Computed values

We ran RPBE on a (101) slab of CrFe3As4 in Pm, #6 and found that its adsorption energy of CO by RPBE is -1.03 eV.